Calculated properties

Compound  Symmetry  Case  Theory  Remark  Result
MgCdZn3S5  R3m  -  DFT (r2SCAN)  -  harmonic average of the effective mass of holes over crystal directions 0.572 m_e
cubic Laves phase Co2Nb  -  (001)-plane biaxial strain: +1%  DFT-PBEsol  without LO-TO splitting  highest Γ-point phonon frequency 359 cm-1
NaO  Cmce  -  hybrid DFT (HSE06)  -  computed direct gap E_g,dir 4.694 eV
TaAg2Al3  P4mm  -  MACE-MPA-0 (machine-learned potential)  -  lowest zone-center optical phonon frequency (negative if imaginary) 47.45 cm-1